We ran PBEsol on LiK7S4 in P-43m and found that its mean atomic volume is 31.0 A^3/atom. When Ge3C in P-4m2 is calculated with PBE, the mean atomic volume is 17.6 A^3/atom.